YSc4In3N8 (Pm)
functional: PBEsol
lattice constant a: 5.630 Å
b lattice parameter: 3.257 Å
lattice parameter c: 10.72 Å
ρ$_{calc}$: 6.209 g/cc
average nearest-neighbor distance ⟨d$_{NN}$⟩: 2.258 Å
β (conventional cell): 99.45 degrees

orthorhombic ordered Sn$_{0.5}$Ge$_{0.5}$O$_2$ (Cmmm, No. 65)
functional: PBEsol
lattice constant a: 6.456 Å
b lattice parameter: 6.560 Å
lattice parameter c: 3.054 Å

AlBP2 (R3m)
functional: PBE
lattice constant a: 3.537 Å
lattice parameter c: 17.93 Å
ρ$_{calc}$: 2.557 g/cc
average nearest-neighbor distance ⟨d$_{NN}$⟩: 2.090 Å
mean interatomic distance between aluminum and its 4 nearest neighbouring atoms: 2.302 Å

cubic CoSbS (P2$_1$3, No. 198)
functional: PBEsol
lattice constant a: 5.757 Å
experiment: a = 5.844 Å (ullmannite type, 298 K, high-pressure modification)

orthorhombic FeCoPdNi (Pmmm, No. 47)
functional: PBEsol
lattice constant a: 3.561 Å
b lattice parameter: 3.582 Å
lattice parameter c: 3.693 Å

beta-TaNO (P2$_1$/c, No. 14), carbon substitutional on nitrogen (CN), 1 of 8 replaced
functional: PBE
lattice constant a: 5.022 Å
b lattice parameter: 5.090 Å
lattice parameter c: 5.221 Å
mean dopant-site bond length (CN = 4): 2.155 Å
ΔV$_{atom}$/V$_{atom}$: 0.694 %

2H-CuGaO2 (P63/mmc)
functional: PBE
lattice constant a: 3.022 Å
lattice parameter c: 11.57 Å

orthorhombic ordered Mg$_{0.5}$Cd$_{0.5}$ (Pmma, No. 51), aluminum substitutional on cadmium (AlCd), 1 of 16 replaced
functional: PBE
remark: doubtful: the k-mesh, or the interpolation on it, may be too coarse
lattice constant a: 5.021 Å
b lattice parameter: 3.249 Å
lattice parameter c: 5.255 Å

monoclinic MgPb$_3$I$_8$ (P2/m, No. 10)
functional: PBE+D3(BJ)
lattice constant a: 6.931 Å
b lattice parameter: 4.405 Å
lattice parameter c: 15.64 Å

orthorhombic Fe$_2$CoNi$_3$B$_6$ (Amm2, No. 38)
functional: PBEsol
lattice constant a: 2.997 Å
b lattice parameter: 8.541 Å
lattice parameter c: 7.263 Å

trigonal ordered W$_{0.5}$Mo$_{0.5}$Se$_{1.25}$Te$_{0.75}$ (P3m1, No. 156), niobium substitutional on molybdenum (NbMo) (site 1 of 2), 1 of 6 replaced
functional: PBE+D3(BJ)
lattice constant a: 3.368 Å
lattice parameter c: 26.07 Å
mean dopant-site bond length (CN = 6): 2.652 Å
ΔV$_{atom}$/V$_{atom}$: 0.273 %

trigonal PbZnSSe (P3m1, No. 156), bismuth substitutional on lead (BiPb) (4-fold site), 1 of 8 replaced
functional: PBE+D3(BJ)
lattice constant a: 3.924 Å
lattice parameter c: 15.17 Å
mean dopant-site bond length (CN = 4): 2.790 Å
ΔV$_{atom}$/V$_{atom}$: 0.163 %

Laves phase CsBi$_2$ (Fd$\bar{3}$m, No. 227), antimony substitutional on bismuth (SbBi), 1 of 16 replaced
functional: PBE
lattice constant a: 9.802 Å
mean dopant-site bond length (CN = 6): 3.445 Å
ΔV$_{atom}$/V$_{atom}$: -0.594 %

SiC (P3m1), Mo substituting for Si (site 2 of 5), 1 in 20
functional: PBEsol
lattice constant a: 3.100 Å
lattice parameter c: 12.69 Å
mean dopant-site bond length (CN = 4): 2.006 Å
ΔV$_{atom}$/V$_{atom}$: 1.448 %

Ta5Nb2C7 (C2/m), N substituting for C (site 2 of 4), 7.14% N
functional: PBEsol
lattice constant a: 9.939 Å
b lattice parameter: 4.443 Å
lattice parameter c: 7.018 Å
mean dopant-site bond length (CN = 6): 2.274 Å
ΔV$_{atom}$/V$_{atom}$: -0.173 %

NaNCO (R3m), Cd substituting for Na, 1 in 8
functional: r2SCAN
lattice constant a: 3.611 Å
lattice parameter c: 15.11 Å
mean dopant-site bond length (CN = 6): 2.606 Å
ΔV$_{atom}$/V$_{atom}$: 3.102 %

monoclinic In$_2$GaAs$_3$ (Cm, No. 8)
functional: PBEsol
lattice constant a: 7.287 Å
b lattice parameter: 12.61 Å
lattice parameter c: 4.191 Å
ρ$_{calc}$: 5.526 g/cc
average nearest-neighbor distance ⟨d$_{NN}$⟩: 2.515 Å
mean interatomic distance between gallium and its 4 nearest neighbouring atoms: 2.472 Å

tetragonal CoCuAl$_2$ (P4/mmm, No. 123)
functional: PBE
lattice constant a: 2.887 Å
lattice parameter c: 5.996 Å

monoclinic ordered Hf$_{0.5}$Zr$_{0.5}$N (C2/m, No. 12), carbon substitutional on nitrogen (CN) (next to 3 Hf and 3 Zr), 25% C doping
functional: r2SCAN
lattice constant a: 10.77 Å
b lattice parameter: 3.238 Å
lattice parameter c: 5.627 Å
mean dopant-site bond length (CN = 6): 2.276 Å
ΔV$_{atom}$/V$_{atom}$: 2.072 %

layered lithium cobalt dioxide (R$\bar{3}$m)
functional: r2SCAN
lattice constant a: 2.809 Å
lattice parameter c: 13.95 Å
experiment: a = 2.813, c = 14.042 Å (layered R-3m, polycrystal, powder XRD Rietveld)

monoclinic ordered Ge$_{0.25}$Si$_{0.75}$O$_2$ (P2/m, No. 10), gallium substitutional on silicon (GaSi) (site 2 of 2), 1 of 12 replaced
functional: PBE
lattice constant a: 4.320 Å
b lattice parameter: 2.764 Å
lattice parameter c: 8.647 Å
mean dopant-site bond length (CN = 6): 1.948 Å
ΔV$_{atom}$/V$_{atom}$: 1.759 %

triclinic ordered Si$_{0.5}$Ge$_{0.5}$ (P1, No. 1), aluminum substitutional on silicon (AlSi) (site 5 of 5), 1 of 15 replaced
functional: r2SCAN
lattice constant a: 3.924 Å
b lattice parameter: 5.558 Å
lattice parameter c: 10.41 Å
mean dopant-site bond length (CN = 4): 2.446 Å
ΔV$_{atom}$/V$_{atom}$: 0.677 %

monoclinic Sr$_3$Si$_2$Sb$_4$ (C2/c, No. 15), sulfur substitutional on antimony (SSb) (next to 1 Si), 1 of 16 replaced
functional: r2SCAN
lattice constant a: 9.703 Å
b lattice parameter: 18.10 Å
lattice parameter c: 7.901 Å
average distance from the dopant site to its nearest neighbor: 2.229 Å
ΔV$_{atom}$/V$_{atom}$: -1.783 %

HfSnSe3Te (P3m1), Cl substituting for Se (site 1 of 3), 8.33% Cl
functional: PBE+D3(BJ)
lattice constant a: 3.827 Å
lattice parameter c: 12.44 Å
mean dopant-site bond length (CN = 3): 2.808 Å
ΔV$_{atom}$/V$_{atom}$: 0.673 %